First-principles data

CCSD(T)//ωB97X-D3(BJ) predicts that the gas-phase dissociative electron attachment e⁻ + YH(OMe)2 → YH(OMe)⁻ + OCH3 (remark: not checked against measurements) has a thermochemical onset at 0 K of 4.05 eV.